Computed values

crystal  system  theory  remark  adsorption energy, with more negative values meaning stronger binding [eV]  change in adsorption energy relative to the clean surface (positive = weaker binding) [eV]
atomically adsorbed iodine on Cl-covered NbSi2(10-12) (Si-terminated, initial Cl coverage 9.1 per nm²)  1.53 nm² cell  optB88-vdW//rev-vdW-DF2  the same calculation in rev-vdW-DF2 missed its lab check on clean surfaces; the surface itself rearranges; the layer rearranges into a higher form than its reference, and a lower one may exist; the layer has a lower arrangement that the search missed; the search may have missed a lower arrangement of the layer; may include a further rebuilding of the surface  -1.71  1.06